First-principles data

compound  case  theory  remark  atomic moment of cadmium by Hirshfeld analysis [μB]  M_tot [μB]
one Cd atom on a free-standing graphene monolayer with a divacancy and 4 substitutional O at its rim  at the transition state for passing through  r2SCAN+rVV10  the spin state depends on the k-mesh  0.20  1.01